When the point defect Fe_Al in AlN (charge +1, spin 2, about C3v symmetry, nucleus: Al with 4 N at 1.87 to 1.95 Å, 3.12 Å from the atom with the most spin, mean of 3 alike) is calculated with HSE06 hybrid DFT (remark: the isotropic part lacks core polarization), the smallest-magnitude principal value of the ²⁷Al hyperfine tensor is 4.07 MHz, the aluminum-27 A-tensor principal value ranked second by magnitude is 4.46 MHz and the principal ²⁷Al hyperfine coupling of largest magnitude is 6.45 MHz.